Q: What does SCAN give for ScInS₂ (P3̄m1)?
A: The average DOS within approximately ±0.2 eV of the Fermi level is 0.032 states/eV per atom.

Q: What does LDA give for Nb₃TiC₂Ge₂ (P3m1)?
A: The average DOS within approximately ±0.2 eV of the Fermi level is 0.465 states/eV per atom.